Q: What does PBE0-D3(BJ)//ωB97X-D3(BJ) give for the gas-phase ligand exchange Ir(CH2CHCH2)(CO)3 + AlH3 → IrH(CO)3 + AlH2(CH2CHCH2) (remark: not checked against measurements)?
A: The ΔH‡(298 K) relative to separated reactants on the singlet surface is 1.2 kJ/mol.

Q: What does ωB97M(2)//PBE0-D3(BJ) give for the gas-phase reaction Ru(EtCp)Me(CO)2 + H2 → RuHMe(CO)2 + EtCpH (remark: not checked against measurements; the saddle lies below the separated products; oxidative addition wasn't searched)?
A: The enthalpy of activation, ΔH‡, at T = 298 K for a single step, with separated reactants as the zero of enthalpy is 248.4 kJ/mol.

Task: estimate the ωB97M(2)//ωB97M-V result for the gas-phase reaction Ir(EtCp)(cod) + NH3 → Ir(NH2)(cod) + EtCpH (cod: 1,5-cyclooctadiene) (remark: not checked against measurements; the saddle lies below the separated products; the barrier from the reactants' complex may be much higher).
Answer: enthalpy of activation, ΔH‡, at T = 298 K for a single step, with separated reactants as the zero of enthalpy 150.5 kJ/mol

Q: What does PBE0-D3(BJ) give for the gas-phase reaction HfI4 + H2S → HfI3(SH) + HI (remark: not checked against measurements; the barrier from the reactants' complex may be much higher)?
A: The enthalpy of activation, ΔH‡, at T = 298 K for a single step, with separated reactants as the zero of enthalpy is 50.6 kJ/mol and the ΔS^‡ of the elementary step at 298 K and 1 bar, vs. separated reactants is -131 J/(mol K).